First-principles data

Compound, Symmetry, Theory, Remark, Highest phonon wavenumber at q = 0 (without LO–TO splitting) [1/cm]
TiCo4Cu, "F-43m, No. 216", SevenNet-l3i5 (machine-learned potential), without LO-TO splitting, 401
Zn2CdS3, Cmc21, HSE06, without LO-TO splitting, 324
MnPd2, "Cmcm, No. 63", PBEsol, not the ground state; without LO-TO splitting, 237
NbInF3, "Pm-3m, No. 221", PBEsol, without LO-TO splitting, 420